Calculations on nitrogen substituting for oxygen in amorphous InGaZnO4 (at an O site originally bonded to Ga at 1.93 Å, Zn at 1.95 Å, Ga at 1.97 Å) with HSE06 (remark: a learned potential made the glass; not checked against measurements, and a related check on crystals missed; a single hole may be bound too weakly; one site in one model; includes a lasting rearrangement of the glass) yield a transition level below conduction band (+1/0) of 0.96 eV and a transition level above valence band (+1/0) of 1.70 eV.